Calculated properties

monoclinic Au3In2Sb (C2/m, #12) by PET-OMAD-S (machine-learned potential) (remark: without LO-TO splitting) → maximum zone-center phonon frequency (no LO-TO splitting) 137 cm-1